Calculated properties

TiV2Co9 [P4/mmm]
functional: DFT (r2SCAN)
Ti-site Vzz: 0.05 ×10²¹ V/m²
quadrupole asymmetry parameter for titanium: 0.00
absolute value of the nuclear quadrupole coupling constant of titanium: 0.277 MHz
highest Ti NQR frequency: 0.059 MHz
V-site Vzz: 0.05 ×10²¹ V/m²
quadrupole asymmetry parameter for vanadium: 0.00

Co2CuAgF8 [Cmmm, orthorhombic]
functional: r2SCAN+U
ρλ product along the least favorable axis: 186 ×10⁻¹⁶ Ω m²
transport spin polarisation: 100 %